{"compound": "a-InGaZnO4 (cooling rate 270 K/ps)", "system": "O atom (bonded to 3 In; to 3 In and 1 Zn without the defect; 3.86 Å from the defect) at interstitial H (charge -1; as a hydroxyl; nearest metals Zn at 2.2 Å, Zn at 2.3 Å, In at 2.5 Å, In at 2.6 Å and In at 2.7 Å)", "method": "r2SCAN meta-GGA", "remark": "such values missed their lab check; a learned potential made the glass; metals trap two of the electrons, and in HSE06 such forms are almost never as stable as charge +1; includes a lasting rearrangement of the glass", "oxygen-17 quadrupolar coupling C_Q [MHz]": 5.50, "asymmetry ηQ of the quadrupole coupling tensor": 0.28}
{"compound": "Cu2O", "space_group": "Pn-3m", "system": "interstitial H, in its lowest form at each charge", "method": "r2SCAN meta-GGA", "remark": "the supercell may bias an open shell's anisotropy; not checked against measurements", "algebraically smallest eigenvalue of Pij, the elastic dipole tensor, in the 0 charge state (positive if the crystal expands) [eV]": 1.0, "middle principal value of the elastic dipole tensor Pij at q = 0 (positive = expands the crystal) [eV]": 1.0, "highest principal component of the elastic dipole tensor, P_max (charge state 0, positive for expansion of the host) [eV]": 2.6}
{"compound": "(01-12)-oriented lithium metaniobate surface", "space_group": "R3c, no. 161", "system": "LiNbO3 structure, slab thickness 18.7 Å, relaxed in a 1×1 cell, interlayer spacing 0.98 Å at the cut, Li and O terminations on opposite surfaces, Li-terminated side, outermost Li", "method": "r2SCAN meta-GGA", "remark": "may depend on the slab's thickness", "atomic displacement along the outward surface normal from the bulk-truncated position [Å]": -0.18, "magnitude of the lateral shift from the unrelaxed bulk position [Å]": 0.36, "QTAIM atomic charge [e]": 0.91, "nearest Li–O separation [Å]": 1.868}
{"compound": "Σ49 (9-14)[11-2] symmetric tilt grain boundary in fcc Rh", "method": "r2SCAN + Landauer transport", "remark": "this method missed its lab check", "RA product [fΩ m²]": 0.417, "average electron reflection coefficient [%]": 49.5, "areal Landauer conductance [×10¹⁵ S/m²]": 1.189}
{"compound": "gas-phase reaction PhMe → cyclo[CCHCHCHCHCH] + CH3", "method": "a collision-limit estimate on r2SCAN-D4//PBE0-D3(BJ) with Lindemann falloff", "remark": "not checked against measurements", "decadic logarithm of the maximum rate coefficient in s⁻¹ at 300 °C in 100 Pa of N2": -17.8}
{"compound": "Si(110) with all other surface sites terminated by H", "system": "reaction AsH2* + H* → AsH* + H2(g) (elimination from an adsorbed fragment; the group's H leaves with the other site's H) at two bonded surface atoms (Si-AsH2 and Si-H), lateral cell size 1.25 nm²", "method": "RPBE//r2SCAN+rVV10", "remark": "not checked against measurements; a spin crossing wasn't calculated", "activation energy [eV]": 1.94, "overall ΔE‡ including the desorption step (greatest rise from any state to any that follows it) [eV]": 1.94}
{"compound": "F in place of O in the a-Ta2O5 stack between TiN(001) electrodes, with an added 5.2 O/nm²", "system": "at interface 1, 2.0 Å away from the last atomic plane of the electrode, bonded to 1×Ta and 1×Ti, 8.6×10¹³ cm⁻²", "method": "HSE06 hybrid DFT", "remark": "one site in one model; not checked against measurements", "defect formation energy at the electrode Fermi level, referenced to F2 and O2 molecules [eV]": -0.52}
{"compound": "freestanding (010)-oriented monoclinic ZrO2 (P21/c) thin film with a thickness of 6 cation layers", "system": "H2O coverage of 3 per 27 Å² on each side", "method": "HSE06 on r2SCAN+rVV10 geometries", "remark": "not checked against measurements; some molecules are loosely bound and turn easily; sensitive to the arrangement of H; the k-mesh can miss a band edge", "mean electron affinity χ of the two faces, referenced to the bulk conduction band minimum [eV]": 1.31}
{"compound": "molybdenum monophosphide", "space_group": "P-6m2, no. 187", "method": "r2SCAN meta-GGA", "ΔHf [eV atom⁻¹]": -0.71}
{"compound": "amorphous InGaO_x (In/Ga = 1/2)", "system": "O atom (bonded to 2 In and 2 Ga; 2.73 Å from the defect) at an O vacancy holding two H (charge 0; as two H on metals; the missing O was bonded to 4 Ga; nearest metals Ga at 1.6 Å, Ga at 2.1 Å, Ga at 2.3 Å, Ga at 2.3 Å and Ga at 3.2 Å)", "method": "r2SCAN meta-GGA", "remark": "not checked against measurements; a learned potential made the glass; with the core hole its sign may differ", "O 1s BE shift (initial state only) vs. mean O BE of the defect-free film [eV]": -0.14, "ΔEB(O 1s, initial state) with respect to the same site in the defect-free cell [eV]": -0.01}
{"compound": "amorphous HfO2 with 6.7 OH per nm²", "system": "O atom (bonded to C and Si; O-C 1.41 Å, O-Si 1.68 Å) of intact adsorbed Si(OEt)4, coverage 0.84 per nm²", "method": "PBEsol ΔSCF on r2SCAN+rVV10 geometries", "remark": "not checked against measurements; one small patch, and a learned potential made the glass; a bond of the surface opens", "O 1s BE shift from O bonded to C and Si in TEOS vapor [eV]": -1.14}
{"compound": "conversion of Zn(C2H5)* + H* to Zn* + C2H6* over the nickel (111) surface", "method": "RPBE//rev-vdW-DF2", "remark": "this method puts whole depositions too far uphill", "reaction energy E_rxn, non-interacting separate adsorbates [eV]": 0.02}
{"compound": "gaseous Ru(cymene)(chd)", "system": "chd: 1,3-cyclohexadiene, cymene: p-cymene", "method": "PBE0-D3(BJ)", "r_min(Ru–C) from the Ru center to the ligand [Å]": 2.117, "r_max(Ru–C) between the central atom and its ligands [Å]": 2.225, "intrinsic atomic orbital (IAO) charge on the central Ru [e]": 0.58, "q(Ru) from Bader analysis, central atom [e]": 0.61}
{"compound": "Hf-substituted wurtzite Al0.67Sc0.33N (cation-site fraction 12.5%) with compensating cation vacancies (cation-site fraction 4.17%)", "system": "zero stress, single Al24Sc16Hf6N48 SQS, monodomain state", "method": "DFT-LDA", "remark": "not checked against measurements; functionals disagree widely", "e33 [C/m²]": 4.32}
{"compound": "AlMe3 adsorbed on θ-TaN(0001), with a full layer of NH in the places of the next N", "system": "undissociated, 1.12 molecules/nm²", "method": "r2SCAN+rVV10", "remark": "not checked against measurements; an idealized termination", "Ead with ½ E(Al2Me6) as the gas-phase reference [eV]": -0.34}
{"compound": "amorphous In2O3", "system": "In atom (neighbours O at 2.11, 2.13, 2.16, 2.17 and 2.30 Å; H at 1.89 Å; nearest metal In at 3.16 Å; 1.89 Å from the defect) at interstitial H (charge -1; as H on metal; nearest metals In at 1.9 Å, In at 2.0 Å, In at 2.9 Å, In at 3.1 Å and In at 3.1 Å)", "method": "r2SCAN ΔSCF", "remark": "not checked against measurements; a learned potential made the glass; usually not the lowest form at this charge; without the cell's charged background, about 0.2 eV higher per unit of positive charge", "In 3d XPS binding energy shift vs. the mean over In atoms in the defect-free film [eV]": -0.30}
{"compound": "self-trapped holes (peroxide, charge state +2) in amorphous Ga-Zn-O (Ga:Zn = 2:1)", "system": "on atoms within a few angstroms of one oxygen site at the valence band top, originally bonded to gallium at 1.85 Å and zinc at 1.91 and 1.94 Å", "method": "HSE06 hybrid DFT", "remark": "a learned potential made the glass; not checked against measurements, and a related check on crystals missed; a single hole may be bound too weakly; one site in one model", "effective electron correlation energy (U) [eV]": -0.78}
{"compound": "F⁻-induced Si–Ge bond scission in the SiGe model cluster SiH2(OH)-Ge(GeH3)3 in water", "system": "3 additional explicit H₂O, etchant at 1 mol L⁻¹, associative reaction path", "method": "PBE0-D3(BJ)/SMD//B3LYP-D4", "remark": "this method missed its lab check; ωB97M-V's barriers for Ge and SiGe are far above those from measured etch rates", "Δ‡G at 25 °C (greatest increase from the reactants or any preceding local minimum) [kJ mol⁻¹]": 52.6, "lg(k/s⁻¹) per bond from Eyring theory at 25 °C and c(etchant) = 1 mol/L": 3.6}
{"compound": "model 2 of an O vacancy with added 2 H near the a-SiO2/a-InGaZnO4 interface", "system": "z = 3.2 Å into amorphous InGaZnO4, with z = 0 at interface 1", "method": "r2SCAN meta-GGA", "remark": "one site in one model; shallow levels aren't counted; the passivant doesn't stay bonded at the defect; the defect moves or rebonds away from this site; its depth differs with its charge", "stable charge state q for any EF in the a-InGaZnO4 gap [e]": 4}
{"compound": "rhombohedral Sb2Te3", "space_group": "R-3m", "system": "interstitial Mg", "method": "DD-RSH-CAM", "d_min(Mg–Te), q = +2 [Å]": 2.92}
{"compound": "amorphous In-Ga-Zn oxide (In:Ga:Zn = 3:1:2)", "system": "O atom (bonded to 2 In and 2 Zn; to 1 In and 3 Zn without the defect; 3.42 Å from the defect) at interstitial H (charge +1; as a hydroxyl; nearest metals Zn at 2.5 Å, Ga at 2.5 Å, In at 2.6 Å, In at 2.8 Å and In at 2.9 Å)", "method": "LAK on r2SCAN geometries", "remark": "such values missed their lab check; a learned potential made the glass; the sign means little, as η is near 1", "oxygen-17 quadrupolar coupling C_Q [MHz]": 1.70}
{"compound": "second intermediate in the aqueous oxidation of the Si-Ge bond of SiH2(OH)-GeH3 (a cluster model of SiGe) by H2O2", "system": "3 further explicit waters, etchant at 1 mol/L, multistep oxidation; at this point: adduct", "method": "ωB97M-V/SMD//B3LYP-D4", "bond order (Wiberg) of the Si–Ge linkage to the departing fragment": 0.96, "IAO partial charge of the central Si [e]": 0.84, "q_IAO(leaving Ge) [e]": 0.19}
{"compound": "TS(MoO2I2 + BH3 → MoH(O)(BH2O)I2, gas-phase addition)", "system": "step 2 of 2 on the singlet surface", "method": "ωB97X-D3(BJ)", "absolute frequency of the imaginary mode [cm⁻¹]": 173, "q_Hirshfeld (first reactant fragment) [e]": -0.06}
{"compound": "reaction CO* → C* + O* on Si-terminated CoSi2(111) precovered with 16.1 Si per nm²", "system": "lateral cell area: 1.12 nm²", "method": "harmonic transition-state theory on RPBE//rev-vdW-DF2", "log10 of the reactive sticking coefficient at 300 °C": -21.5}
{"compound": "adsorbate-free W(110)", "system": "reaction SiH4 → SiH3* + H* (dissociative adsorption), lateral cell area of 1.13 nm²", "method": "RPBE//r2SCAN+rVV10", "remark": "not checked against measurements", "energy of adsorption before reaction, with negative values for bound states [eV]": -2.06, "energy of reaction, from isolated reactants to product [eV]": -2.38}
{"compound": "(331)-oriented nickel disilicide surface", "system": "fluorite structure, unreconstructed, terrace ending in a whole Si-Ni-Si layer, vicinal to (111), second lowest-energy edge termination in PBEsol at midway chemical potentials, whose least coordinated atom is Ni with 4 neighbours, with 1 fewer Si atom per period than the crystal and its terraces would have", "method": "GGA-PBEsol", "remark": "not checked against measurements", "E_surf (chemical potentials midway between the pure elements' limits) [J/m^2]": 1.57}
{"compound": "Si(OH)3-N(SiH3)2 + NH3 reaction in water (Si–N bond breaking, silicon nitride cluster model)", "system": "3 additional explicit H₂O, etchant at 1 mol L⁻¹, associative reaction path", "method": "LC-ωPBE-D3(BJ)/SMD//B3LYP-D4", "remark": "this method missed its lab check; the change with temperature is unreliable; ωB97M-V's Si-N barriers are far below those from measured etch rates", "lg(k/s⁻¹) per bond from Eyring theory at 80 °C and c(etchant) = 1 mol/L": -6.0}
{"compound": "amorphous InZnO_x (In/Zn = 1/3)", "system": "H atom (neighbours Zn at 1.69 Å (which has 3 O), Zn at 1.70 Å (3 O), In at 2.44 Å (5 O); nearest O at 2.94 and 3.05 Å) at an O vacancy holding two H (charge +2; as one H on metal and a hydroxyl; the missing O was bonded to 1 In and 3 Zn; nearest metals Zn at 1.9 Å, Zn at 1.9 Å, In at 2.4 Å, Zn at 2.5 Å and Zn at 3.0 Å)", "method": "HSE06 on r2SCAN geometries", "remark": "such values missed their lab check, which had only other elements; a learned potential made the glass; the sign means little, as η is near 1", "C_Q(²H) [MHz]": -0.045, "asymmetry ηQ of the quadrupole coupling tensor": 0.97}
{"compound": "Ru(0001) (bare) versus SiOCH, represented by methylated amorphous SiO2 with 2.8 Si–CH3 and 1.4 OH per nm²", "system": "initial uptake of (2,4-dimethylpentadienyl)(ethylcyclopentadienyl)ruthenium after the inhibitor aniline (100 Pa; a layer with a one-molecule gap in each cell wherever it stays), precursor partial pressure 10 Pa", "method": "transition-state theory on r2SCAN+rVV10 (no better than guessing on published processes)", "remark": "this method missed its lab check on sticking probabilities; first steps on ideal surfaces, not a film's selectivity; one patch of a glass that a learned potential made; the slab may have a lower form; this approach missed its lab check on selectivity; uptake on Ru(0001) may be too high; uptake on SiOCH is rough", "base-10 logarithm of the uptake rate on Ru(0001) relative to SiOCH at 250 °C": 11.0, "base-10 logarithm of the uptake rate on Ru(0001) relative to SiOCH at 350 °C": 9.5}
{"compound": "amorphous multicomponent oxide with In, Ga and Zn cations in a mole ratio of 1:3:6", "system": "O atom (bonded to 4 Zn; 2.72 Å from the defect) at interstitial H (charge -1; as H on metal; nearest metals Zn at 1.6 Å, Zn at 1.7 Å, Zn at 2.7 Å, Zn at 3.0 Å and Zn at 3.0 Å)", "method": "r2SCAN meta-GGA", "remark": "not checked against measurements; a learned potential made the glass; usually not the lowest form at this charge; without the cell's charged background, about 0.2 eV higher per unit of positive charge; with the core hole its sign may differ", "O 1s BE shift (initial state only) vs. mean O BE of the defect-free film [eV]": -0.20, "ΔEB(O 1s, initial state) with respect to the same site in the defect-free cell [eV]": -0.30}
{"compound": "aqueous cleavage of the Al-N bond of [Al(OH)3-NH2]⁻ (a cluster model of AlN in an alkali) by acid hydrolysis with H3O⁺", "system": "3 more waters included explicitly, 1 mol dm⁻³ etchant, proceeds by hydrolysis", "method": "ωB97M-V/C-PCM//B3LYP-D4", "remark": "this method missed its lab check; the change with temperature is unreliable; the metal has fewer neighbors than in many solids, so may react far more easily than its film; the metal may hold too few waters; ωB97M-V's barriers on metals are below measured ones", "lg(k/s⁻¹) per bond from Eyring theory at 80 °C and c(etchant) = 1 mol/L": 9.4, "lg(k/s⁻¹) per bond from Eyring theory at 160 °C and c(etchant) = 1 mol/L": 10.3}
{"compound": "gaseous GeBr2I", "system": "name: dibromoiodogermyl radical", "method": "binary-encounter-Bethe (BEB) theory on Hartree-Fock orbitals with an ωB97M-V threshold", "remark": "not checked against measurements", "maximum total electron ionization cross section σ_max [Å²]": 15.9, "electron energy at which the ionization cross section peaks [eV]": 58}